Calculated properties

According to GGA-PBE, hexagonal molybdenum mononitride [P63/mmc] has a ΔEf of -0.40 eV per atom. Measurements on MoN (phase not stated) find a formation enthalpy of -17 kcal/mol.
According to r²SCAN, orthorhombic tungsten triselenide [Cmcm] (remark: doubtful: it includes the strain energy of another functional's geometry) has a ΔEf of 0.16 eV per atom.
According to DFT-LDA, orthorhombic Cr2SbBr2I [Pmm2] has a ΔEf of -0.42 eV per atom.
According to r²SCAN, Zn5Hg2SeTe6 [Imm2] has a ΔEf of -0.48 eV per atom.
At the MACE-MPA-0 (machine-learned potential) level, titanium dioxide(B) [C2/m] shows a ΔEf of -3.21 eV per atom. In experiments on TiO2 (phase not stated), the formation enthalpy is -218 kcal/mol (298 K).
At the GGA-PBE level, tetragonal GaNaSe2 [I4/mcm] shows a ΔEf of -0.84 eV per atom.
At the SCAN level, monoclinic SnMoS4 [C2/m] (remark: doubtful: it includes the strain energy of another functional's geometry) shows a ΔEf of -0.44 eV per atom.
According to MACE-MPA-0 (machine-learned potential), Hf2SnC MAX phase [P63/mmc] has a ΔEf of -0.83 eV per atom.
At the GGA-PBE level, hexagonal BiGaFe3Y [P-6m2] (remark: not the ground state; doubtful: it includes the strain energy of another functional's geometry) shows a ΔEf of 0.00 eV per atom.
At the DFT-LDA level, trigonal CuGe2SnTe5 [P3m1] (remark: doubtful: it includes the strain energy of another functional's geometry) shows a ΔEf of -0.04 eV per atom.
At the PET-OMat-S (machine-learned potential) level, orthorhombic NbZrSi4 [F222] shows a ΔEf of -0.53 eV per atom.
According to PET-OMAD-S+D3(BJ) (machine-learned potential), InGa5Al2Se8 [P3m1] has a ΔEf of -0.52 eV per atom.